First-principles data

Formula  Space group  System  Theory  Total magnetic moment per atom [μ_B/atom]
MoVPt2Se8  P2, No. 3  ultrathin sheet, 2-layer-thick film  rVV10  0.08
MnPdNiGa  I-4m2, No. 119  -  MGGAC  1.15
RhCo3  P4/mmm  (110) surface, 7.2 Å film  r²SCAN  1.69
CoNi5  P-6m2, No. 187  (11-20)-oriented surface, 4.9 Å thin film  r²SCAN  0.99
Nb4MnFe3  Im-3m  -  LDA  0.34
Fe  P6/mmm  (10-10) surface, 4.5 Å film  SCAN+rVV10  2.88
Co7Ga3  C2/m, No. 12  (010)-oriented surface, 4.0 Å thin film  GGA-PBEsol  0.94
Ag2NiGaF8  Cmmm  -  r²SCAN  0.08
NiNbGe2  P4/nmm  (100) surface, 11.0 Å film  HSE12s  0.29
Pt4NiAl4Co  Amm2, No. 38  -  r²SCAN  0.18
ZrUS2Se2  Pmn21, No. 31  -  mBEEF  0.33
Co3PtNi3  P63/m, No. 176  (0001)-oriented surface, 8.2 Å thin film  HSEsol  1.34